Simulation summary

Within ωB97X-D3(BJ), the homogeneous gas reaction SiCl(CH3)3 + CH3 → Si(CH3)3 + CH3Cl (abstraction route) is found to have a Si–Cl bond distance (reacting bond, first reactant) of 2.08 Å, a Mayer's bond order for the reacting silicon-chlorine bond in the first-listed reactant of 1.09 and a Si partial charge in the first reactant (Hirshfeld scheme) of 0.39 e.

the transition state for the gas-phase ligand-exchange reaction RuCl4 + SiH2Cl2 → RuHCl3 + SiHCl3 (singlet pathway) was studied in ωB97X-D3(BJ), where its distance between the Si and Cl atoms of the bond being made equals 2.19 Å and its forming-bond Si-Cl Mayer BO equals 0.77.

Within ωB97X-D3(BJ), the prereaction complex for the ligand exchange SiHCl2CH3(g) + Al(CH3)3(g) → SiHCl(CH3)2(g) + Al(CH3)2Cl(g) (singlet state) is found to have a Si-Cl bond length (bond that breaks during the reaction) of 2.08 Å, a Mayer bond order of the reaction's scissile Si–Cl bond of 1.01, an Al-C bond length (bond that breaks during the reaction) of 1.97 Å, a Mayer bond order of the reaction's scissile Al–C bond of 1.02, a separation of the silicon and carbon atoms between which the reaction forms a bond of 3.60 Å and a Mayer bond order (MBO) of the Si–C bond created during the reaction of 0.02.